Computed values

| Compound | Symmetry | System | Method | Remark | Ionization energy [eV] | experiment |
|---|---|---|---|---|---|---|
| Ba3SiCl2 | Immm | (100) surface, 9.4 Å film | HSEsol | - | 2.25 | - |
| In3GaP4 | I-42m | (100) surface, 8.7 Å film | HSE06 | - | 5.67 | - |
| ZnNaAsO₄ | I4̄, no. 82 | (100) face, 12.8 Å thick | PBEsol | - | 6.94 | - |
| Mg2C3 | Pnnm | (001) surface, 9.3 Å film | AM05 | - | 3.34 | - |
| GeSSe | Pmm2, no. 25 | sheet, 1-layer-thick film | rVV10 | doubtful | 4.59 | - |
| IrCdRbCl₆ | P312, no. 149 | (112̄0) face, 13.0 Å thick | r²SCAN | - | 6.48 | - |
| K₂RbI₃ | P3̄m1, no. 164 | (112̄0) face, 12.6 Å thick | WC | - | 5.08 | - |
| CdBiS2Cl | C2/m | (110) surface, 11.3 Å film | MS-PBEl | - | 6.06 | - |
| tetragonal BiOBr | P4/nmm, no. 129 | sheet, 3 layers thick | r2SCAN+rVV10 | - | 7.46 | BiOBr (P4/nmm): ionisation energy 5.94 eV (as-prepared powder, UPS) |
| beta-AlAgO₂ | - | (100) face, 5.3 Å thick | r²SCAN | - | 5.64 | - |
| GaAuMg₂Se₄ | I4̄2m, no. 121 | (100) face, 11.9 Å thick | HSE06 | - | 6.63 | - |
| ScCsS₂ | P6₃/mmc, no. 194 | (112̄0) face, 9.6 Å thick | HSE06 | - | 4.37 | - |
| anti-K2NiF4-type K₄OBr₂ | - | (100) face, 12.8 Å thick | r²SCAN | - | 2.55 | - |
| ordered In₀.₅Al₀.₅As₀.₅Sb₀.₅ | Pmn2₁, no. 31 | (110) face, 7.5 Å thick | LDA | - | 5.11 | - |
| Tl₅ScS₄ | C2/m, no. 12 | sheet, 2 layers thick | r2SCAN+rVV10 | doubtful: the cells may differ in a second way, such as a distortion that only some of them made, so their differences needn't come from the stated change | 4.62 | - |
| SnHf₂Se₆ | - | sheet | r2SCAN-L | - | 6.00 | - |